Computed values

According to LAK on r2SCAN geometries, the 12 Zn atoms in amorphous InGaZnO_x (In/Ga/Zn molar ratio 2/3/1) (defect-free, melt-quenched sample 6) (remark: such values missed their lab check; a learned potential made the glass) has a mean abs(C_Q) of Zn-67 over all sites of 23.7 MHz and a site-averaged magnitude of the ⁶⁷Zn NMR quadrupolar coupling C_Q (9 sites with 4 O in the first coordination shell) of 21.7 MHz.